Simulation summary

DD-RSH-CAM gives Br on O's site in B-Ta2O5 [C2/c] (on the 4e site with 2 Ta neighbours at a mean 1.91 Å) a distance from the Br atom to its nearest neighbour, O (charge +7) of 1.68 Å and a displacement of the Br atom from the lattice site (charge +7) of 2.25 Å.